Computed values

Compound, Space group, System, Method, Remark, Result
InAsP2Se6, P2_1, -, r2SCAN, -, directionally averaged hole effective mass (harmonic mean) 0.604 m_e
Li2MgSiSe2S2, C2, -, HSE06, -, directionally averaged hole effective mass (harmonic mean) 1.283 m_e; mixing energy relative to MgLi2SiS4 and MgLi2SiSe4 in the I-42m structure 2.922 meV per atom
HgMg2Se3, Cc, -, HSE06, doubtful, directionally averaged hole effective mass (harmonic mean) 0.512 m_e
Ga2Te2Se, Cc, -, PBEsol, -, directionally averaged hole effective mass (harmonic mean) 0.338 m_e; mixing energy relative to Ga2Se3 and Ga2Te3 in the Cc structure 5.112 meV per atom
Pb4Mg3Se7, C2/m, -, r2SCAN, -, directionally averaged hole effective mass (harmonic mean) 0.350 m_e
SnPb4Se4Te, Cm, -, r2SCAN, doubtful, directionally averaged hole effective mass (harmonic mean) 0.117 m_e
Mo2S2SeTe, C2/m, "two-dimensional structure, N = 3 layers", r²SCAN+rVV10, -, directionally averaged hole effective mass (harmonic mean) 1.055 m_e
MgAg2I4, I-42m, -, GFN1-xTB (tight binding), -, directionally averaged hole effective mass (harmonic mean) 0.881 m_e; polycrystalline shear modulus in the Voigt-Reuss-Hill approximation 6.01 GPa; aggregate Young's modulus Y (VRH) 15.47 GPa; elastic stiffness coefficient c11 16.03 GPa; elastic stiffness coefficient c12 9.37 GPa; elastic stiffness coefficient c13 9.83 GPa